Simulation summary

ωB97M-V//PBE0-D3(BJ) gives the gas-phase reaction NbO(OtBu)3 → NbO(OH)(OtBu)2 + Me2C=CH2 (remark: not checked against measurements) an activation enthalpy at 298 K (one step) of 218.8 kJ/mol, a Gibbs energy of activation at 298 K and 1 bar (one step) of 211 kJ/mol, a Gibbs energy of activation at 500 K and 1 bar (one step) of 205 kJ/mol and a Gibbs energy of activation at 700 K and 1 bar (one step) of 200 kJ/mol.
ωB97M-V//PBE0-D3(BJ) gives the gas-phase reaction Rh(C5Me5)(cod) + NH3 → Rh(NH2)(cod) + C5Me5H (cod: 1,5-cyclooctadiene) (remark: not checked against measurements; the saddle lies below the separated products; the barrier from the reactants' complex may be much higher) an activation enthalpy at 298 K (one step, from separated reactants) of 186.9 kJ/mol, a Gibbs energy of activation at 298 K and 1 bar (one step, from separated reactants) of 237 kJ/mol, a Gibbs energy of activation at 500 K and 1 bar (one step, from separated reactants) of 271 kJ/mol and a Gibbs energy of activation at 700 K and 1 bar (one step, from separated reactants) of 306 kJ/mol.
r2SCAN-D4//ωB97X-D3(BJ) predicts that the gas-phase reaction Al(CH3)3 + Si(OCH3)(OSiH3)3 → Al(OSi(OSiH3)3)(CH3)2 + C2H6 (second reactant: a molecular model of a methoxy group; surface modeled: silica) (remark: not checked against measurements) has an activation enthalpy at 298 K (from separated reactants, singlet path) of 135.6 kJ/mol.
PBE0-D3(BJ)//ωB97X-D3(BJ) predicts that the gas-phase reaction H2O + cyclo[CH2SiH2CH2SiH2] → CH3SiH2CH2SiH2OH (second reactant: a molecular model of a carbosilane ring of two Si; surface modeled: a low-k organosilicate) (remark: not checked against measurements) has an activation enthalpy at 298 K (from separated reactants, singlet path) of 120.0 kJ/mol.
ωB97M(2)//PBE0-D3(BJ) gives the gas-phase reaction Al(CH3)ClF → AlCl + CH3F (remark: the same calculation in ωB97M-V missed its lab check on main-group barriers; the program warned about an electronic state) an activation enthalpy at 298 K (one step) of 438.8 kJ/mol.
PW6B95-D3(BJ)//ωB97X-D3(BJ) predicts that the gas-phase ligand-transfer reaction between MoO2I2 and SiH3N(CH3)2 that yields MoO2(N(CH3)2)I and SiH3I (remark: not checked against measurements) has an activation enthalpy at 298 K (from separated reactants, singlet path) of 33.9 kJ/mol.
PBE0-D3(BJ)//ωB97X-D3(BJ) gives the gas-phase silylation Ru(CH3)Cp(CO)2 + SiH4 → Ru(SiH3)(CH3)(CO)2 + CpH (remark: not checked against measurements; the saddle lies below the separated products; part of the path wasn't followed, so the barrier may be higher) an activation enthalpy at 298 K (from separated reactants, singlet path) of 146.2 kJ/mol.
PW6B95-D3(BJ)//ωB97X-D3(BJ) gives the gas-phase silylation Co(acac)2 + SiH4 → Co(SiH3)(acac) + Hacac (Hacac: acetylacetone (enol), acac: acetylacetonate) (remark: not checked against measurements; the saddle lies below the separated products) an activation enthalpy at 298 K (from separated reactants, quartet path) of 157.0 kJ/mol.
ωB97M(2)//PBE0-D3(BJ) predicts that the gas-phase reaction Ga(OtBu)3 → Ga(OH)(OtBu)2 + Me2C=CH2 (remark: not checked against measurements) has an activation enthalpy at 298 K (one step) of 244.7 kJ/mol.
ωB97M(2)//PBE0-D3(BJ) predicts that the gas-phase reaction SiH3Me → SiH2 + CH4 (remark: the same calculation in ωB97M-V missed its lab check) has an activation enthalpy at 298 K (one step) of 307.2 kJ/mol.
PBE0-D3(BJ) gives the gas-phase reaction Mo(acac)3 → Mo(acac)2(CH3) + CH3C(O)CHCO (acac: acetylacetonate) (remark: the same calculation in ωB97M-V missed its lab check on main-group barriers; the saddle lies below the separated products; a bond opens before this saddle, over an unknown barrier) an activation enthalpy at 298 K (one step) of 260.8 kJ/mol and an activation entropy at 298 K and 1 bar (one step) of 11 J/(mol K).
r2SCAN-D4//PBE0-D3(BJ) gives the gas-phase reaction GeH3(OtBu) → GeH3(OH) + Me2C=CH2 (remark: not checked against measurements) an activation enthalpy at 298 K (one step) of 215.8 kJ/mol.
ωB97M(2)//PBE0-D3(BJ) gives the gas-phase reaction SnH3(OiPr) → SnH2 + iPrOH (remark: not checked against measurements) an activation enthalpy at 298 K (one step) of 196.3 kJ/mol.
optB88-vdW//PBE0-D3(BJ) gives the gas-phase reaction Ti(CH3CH(CH3)O)4 → TiH(CH3CH(CH3)O)3 + CH3C(CH3)O (remark: the same calculation in ωB97M-V missed its lab check on main-group barriers; the saddle lies below the separated products) an activation enthalpy at 298 K (one step) of 179.6 kJ/mol.
PBE0-D3(BJ)//ωB97X-D3(BJ) gives the Nb((CH3)3CN)(N(CH3)2)3 + SiH4 → Nb((CH3)3CNH)(N(CH3)2)3(SiH3) addition channel in the gas phase (remark: not checked against measurements) an activation enthalpy at 298 K (from separated reactants, singlet path) of 104.9 kJ/mol.
CCSD(T)//PBE0-D3(BJ) gives the gas-phase reaction TiCpEt3 → TiCpHEt2 + C2H4 (remark: not checked against measurements) an activation enthalpy at 298 K (one step) of 123.9 kJ/mol.